With CHGNet 0.3.0 (machine-learned potential), we obtain for NiAg2CuO4 [P2/m] (+1% biaxial strain in the (001) plane, other dimensions held) an E_strained − E_unstrained of 1.722 meV/atom and a mean in-plane stress σ∥ (positive = tensile) of 2.160 GPa.
With mBJ, we obtain for Al5Ga3N8 [C222] (+0.75% uniaxial strain along [100]) (remark: doubtful) a hole conductivity effective mass (directional harmonic mean) of 0.648 m_e.
With LDA, we obtain for CdB2O4 [I4/m] (-3.6% uniaxial strain along [001], other dimensions held) an electron effective mass m* of 0.59 m_e.
With PBEsol, we obtain for Fe2Pd9Bi [I4/mmm] (at 7.5 GPa) (remark: not the ground state) a volume of 14.4 Å^3/atom.